HfO2 layer on the (001) surface of silicon, Si atom (bonded to 1 P at 2.20 Å and 3 Si at 2.37 to 2.42 Å; bonded to the added P; 1.6 Å into the Si from the interface) at a Si dangling bond (backed by two Si and one O) with P in place of the Si (charge -2; 0.4 Å into the Si from the interface) in a stack
functional: DFT-HSE06
remark: one small model of the interface; includes a wider rearrangement of the stack
intrinsic-atomic-orbital (IAO) charge of Si (ground state): 0.07 e